{"compound": "ZrPtGe", "space_group": "F4̄3m, cubic", "system": "(110) surface, 8.7 Å slab", "method": "GGA-PBEsol", "CBM depth below vacuum [eV]": 3.94}